First-principles data

Q: What does HSE06 hybrid DFT give for KSrGeNbO6 (space group F-43m, no. 216)?
A: The computed band-gap energy is 4.5 eV.

Task: estimate the HSE06+D3 result for SnSr4Te4Se (space group R3m, no. 160).
Answer: computed band-gap energy 1.9 eV